When HfSi₅N₈ [#82] is calculated with GFN1-xTB (tight binding), the volume is 11.0 Å³/atom.

When BiSn₃ [#122] is calculated with rVV10, the density of states within about 0.2 eV of the Fermi level is 0.515 states/eV per atom.

When SrSbO3 [C2/m] is calculated with MACE-MPA-0 (machine-learned potential), the formation energy is -2.19 eV/atom.

When BaPdC2O6 [R-3m] is calculated with HSE06 hybrid DFT, the density of states within about 0.2 eV of the Fermi level is 0.184 states/eV per atom.

We ran DFT (PBEsol) on BaAgGa6 [P4/mmm] and found that its bulk modulus is 62 GPa.

We ran DFT (PBEsol) on O3-NaTiO2 [R-3m] and found that its volume is 10.4 Å³/atom.

We ran MS-B86bl on GaB₄P₅ [#160] (remark: doubtful: it includes the strain energy of another functional's geometry) and found that its formation energy is -0.30 eV/atom.

When Ga₂Se₂S [#160] is calculated with rev-vdW-DF2 (remark: doubtful: the cells may differ in a second way, such as a distortion that only some of them made, so their differences needn't come from the stated change), the electron effective mass is 0.11 m_e.

We ran DFT (PBEsol) on Sn₃GeSi₈ [#8] and found that its formation energy is 0.20 eV/atom.

We ran r2SCAN meta-GGA on AuCuCe₂O₂S₂ [#11] (remark: doubtful: it includes the strain energy of another functional's geometry) and found that its formation energy is -2.10 eV/atom.

We ran HSE06 hybrid DFT on SnMg₂SiN₄ [#121] (at 4.5 GPa) and found that its change in volume is -2.499 %.

We ran HSE06@PBE on Zn₃Cd₂Mg₃O₈ [#8] and found that its computed smallest direct gap is 2.057 eV.

When Al₁₅La₃Ge₅O₃₇ [#9] is calculated with HSE06 hybrid DFT, the density is 4.786 g/cm³, the mean distance to the nearest neighbour is 1.810 Å, the lattice constant a is 22.62 Å, the lattice constant b is 11.17 Å, the lattice constant c is 9.837 Å and the β of the conventional cell is 97.22 °.

We ran DFT (PBEsol) on AlInSc₂N₄ [#99] (remark: doubtful: the gap is so narrow that the bands may be inverted) and found that its electron effective mass is 0.25 m_e.

We ran MACE-MPA-0 (machine-learned potential) on Ni₂Co₂Fe [#160] (-1.5% biaxial strain in the (0001) plane) and found that its volume is 10.9 Å³/atom.

When V9Se8 [P1] is calculated with PET-OMAD-S (machine-learned potential), the volume is 16.2 Å³/atom.

We ran GAM on PbSnPd₆In₄ [#12] and found that its computed band gap is 0.00 eV.

We ran r2SCAN meta-GGA on PdV₅TiTa [#71] and found that its density of states within about 0.2 eV of the Fermi level is 1.417 states/eV per atom.

When CO [F-43m] is calculated with rev-vdW-DF2, the formation energy is 2.13 eV/atom.

We ran DFT (PBEsol) on Ni₃Pt₂Mn [#47] (at 4 GPa) and found that its lattice constant a is 2.651 Å, its lattice constant b is 3.490 Å, its lattice constant c is 7.847 Å, its density is 14.21 g/cm³, its mean distance to the nearest neighbour is 2.510 Å and its shortest distance from Ni to its first shell of neighbours is 2.432 Å.

We ran WC on Co₄SrBaP₈ [#123] and found that its density of states within about 0.4 eV of the Fermi level is 0.583 states/eV per atom.

When Pt₃MoSi₂ [#123] is calculated with r2SCAN-L, the formation energy is -0.09 eV/atom.

When Mo₂NbO₆ [#136] is calculated with PBEsol+DMFT, the largest lasting moment of a d shell in the paramagnet is 0.356 μB, the largest instantaneous moment of a d shell is 1.679 μB and the mass enhancement of the quasiparticles is 1.514.

We ran vdW-DF3-opt1 on GaRu₅Hf₄ [#123] and found that its volume is 16.0 Å³/atom.